Simulation summary

DFT (r2SCAN) run on InGaZnO4 in the amorphous phase, O atom (bonded to 2 In and 2 Zn; 3.12 Å from the defect) at interstitial H (charge +1; as a hydroxyl; nearest metals Ga at 2.3 Å, Zn at 2.4 Å, Zn at 2.6 Å, In at 2.8 Å and In at 2.8 Å) (remark: not checked against measurements; a learned potential made the glass; includes a lasting rearrangement of the glass; without the cell's charged background, about 0.2 eV higher per unit of positive charge; with the core hole its sign may differ) finished: initial-state O 1s core-level binding energy shift relative to the O average in the defect-free film = -0.53 eV, initial-state contribution to the O 1s binding energy shift, referenced to the same atom with no defect present = -0.45 eV
hybrid DFT (HSE06) run on m-ZrO2, interstitial manganese (remark: a lower state may be missing; a charge may not be stable; the carriers may be the host's own; this method missed its lab check) finished: most positive thermodynamically stable charge state = 5 e
HSE06 on r2SCAN geometries run on amorphous phase of In-Ga-Zn-O with 2:3:1 cation stoichiometry, O atom (bonded to 2 Ga and 1 Zn; 3.23 Å from the defect) at interstitial H (charge -1; as a hydroxyl; nearest metals Ga at 2.3 Å, Ga at 2.4 Å, Ga at 2.5 Å, In at 2.5 Å and In at 2.8 Å) (remark: such values missed their lab check; a learned potential made the glass; it may ionize in a larger cell; metals trap two of the electrons, and in HSE06 such forms are almost never as stable as charge +1) finished: ¹⁷O C_Q = 5.61 MHz
r2SCAN+rVV10 run on Ba-substituted perovskite SrTiO3 (1 Ba on Sr sites per 4 formula units), (111) film at 0% biaxial strain, space group Pm, pseudocubic axes a ≤ b ≤ c (remark: not checked against measurements; for one orientation of the dopants; from finite fields, so perhaps 2-3% low) finished: a-axis high-frequency permittivity ε_∞ = 5.53, electronic dielectric constant ε_∞ along b = 5.50, electronic (ion-clamped) permittivity along c = 5.50
B2GP-PLYP-D3(BJ)//ωB97X-D3(BJ) run on dissociative (e,2e) reaction of gas-phase SiH2(SH) leading to neutral SiH(SH) and the H⁺ ion (remark: not checked against measurements) finished: thermodynamic threshold (T = 0 K) = 15.85 eV
DD-RSH-CAM run on tetragonal PbTiO3, substitutional ruthenium on the lead site (remark: less sure for a partly filled d or f shell) finished: charge-state transition level (−1/−2) referenced to the VBM = 2.88 eV, charge-state transition level (−1/−2) under the CBM = 1.00 eV
LAK run on Li2AuSn2 in I41/amd, r2SCAN lattice parameters and atomic positions finished: ρ₀λ product along a (constant mean free path approximation) = 16.9 ×10⁻¹⁶ Ω m², product of bulk resistivity and electron mean free path for current along c, with constant mean free path = 25.0 ×10⁻¹⁶ Ω m², resistivity-mean free path product ρλ in the constant-λ approximation (from the orientationally averaged conductivity) = 19.0 ×10⁻¹⁶ Ω m²
transition-state theory on optB88-vdW//r2SCAN+rVV10 run on amorphous Al2O3 with 7.2 OH per 100 Å² of surface, reaction O-H* + Mo(MeCp)(CO)2(NO) → O-Mo(CO)2(NO)* + MeCpH (Mo(MeCp)(CO)2(NO) = dicarbonyl(methylcyclopentadienyl)(nitrosyl)molybdenum) at a full inhibitor layer of bis(dimethylamino)dimethylsilane (bound by SiMe2(NMe2)2 + H* → SiC4H12N* + C2H7N; 1.8 per nm²), supercell area 1.11 nm², p_gas = 10 Pa (remark: not checked against measurements; an unconfirmed saddle; one patch of a glass that a learned potential made; the slab has a lower form; with estimated vibrations) finished: base-10 logarithm of the per-site net rate in s⁻¹ at 150 °C, assuming no competing reactions = -18.5, base-10 logarithm of the per-site net rate in s⁻¹ at 250 °C, assuming no competing reactions = -15.4, base-10 logarithm of the per-site net rate in s⁻¹ at 350 °C, assuming no competing reactions = -13.3
PBEsol + Boltzmann transport with a constant mean free path run on half-Heusler MgNiBi, r2SCAN lattice parameters and atomic positions (remark: the same calculation in r2SCAN missed its lab check) finished: effective carrier density derived from the magnitude of the averaged Hall coefficient at 295 K = 3.12 ×10²² cm⁻³, Hall mobility at 295 K divided by the mean free path in nm = 1.75 cm2/V·s
r2SCAN+rVV10 run on adsorbed O3 on θ-phase TaN(0001) with every next-layer N site taken by NH, coverage 1.12 × 10¹⁴ cm⁻², molecular state (remark: an idealized termination; at best metastable, as a reacted form is lower in r2SCAN+rVV10) finished: net Bader charge of the adsorbate = -0.66 e, work function change upon adsorption = 1.79 eV
binary-encounter-Bethe (BEB) theory on Hartree-Fock orbitals with an ωB97M-V threshold run on gaseous Pt(C2H4)(CO)2, name: dicarbonyl(ethylene)platinum (remark: not checked against measurements; Hartree-Fock's electronic state may differ from DFT's) finished: electron collisional ionisation rate coefficient in a Maxwellian plasma with kT_e = 2 eV = 3.9e-16 m³/s, electron collisional ionisation rate coefficient in a Maxwellian plasma with kT_e = 3 eV = 3e-15 m³/s, electron collisional ionisation rate coefficient in a Maxwellian plasma with kT_e = 5 eV = 1.9e-14 m³/s, electron collisional ionisation rate coefficient in a Maxwellian plasma with kT_e = 10 eV = 1e-13 m³/s
rev-vdW-DF2//r2SCAN+rVV10 run on amorphous Ta2O5 with 4.7 OH per 100 Å² of surface, reaction [C4H9O3P]H* + Hf(NMe2)4 → [C4H9O3P]Hf(NMe2)3* + HNMe2 (Hf(NMe2)4 = tetrakis(dimethylamido)hafnium) at a full inhibitor layer of butylphosphonic acid (bound by BuPO3H2 + OH* → PC4H10O3* + H2O; 4.7 per nm²), cell footprint 1.27 nm² (remark: not checked against measurements; an unconfirmed saddle; one patch of a glass that a learned potential made; the slab has a lower form) finished: energy of the transition state with respect to the separated reactants = 0.48 eV, activation energy E_a referenced to the adsorbed state = 1.11 eV
a collision-limit estimate on ωB97M(2)//PBE0-D3(BJ) with Lindemann falloff run on gas-phase reaction Al(N(CH3)2)2(MeCp) → Al(N(CH3)2)(MeCp) + N(CH3)2 (remark: not checked against measurements) finished: log10 of the upper limit to the rate constant in s⁻¹ at 300 °C in 100 Pa of N2 = -12.3
RPBE on rescaled r2SCAN geometries run on WC in P-6m2, free-standing 0.65 nm diameter [10-10] nanowire, 16 atoms per repeat, as W8C8, 300 K, current along the wire (remark: not checked against measurements; functionals differ widely on its moments) finished: ballistic electrical conductance for a chemical potential shift of -0.2 eV = 2.39 G₀, ballistic electrical conductance for a chemical potential shift of -0.1 eV = 0.417 G₀, ballistic electrical conductance for a chemical potential shift of +0.1 eV = 0.428 G₀, ballistic electrical conductance for a chemical potential shift of +0.2 eV = 1.92 G₀
r2SCAN+rVV10//rev-vdW-DF2 run on BH2OC(CF3)(CHC(CF3)(O))* → hfac* + BH2* on Rh(211), hfac: hexafluoroacetylacetonate (remark: not checked against measurements; the slab's lower magnetic state isn't used) finished: reaction energy with each species adsorbed separately = 0.07 eV
PBE0-D3(BJ)//ωB97X-D3(BJ) run on the gas-phase ion-pair formation e⁻ + MeCH=NH → CH3CNH⁺ + H⁻ + e⁻, parent molecule: ethanimine (remark: not checked against measurements) finished: thermodynamic threshold (T = 0 K) = 9.63 eV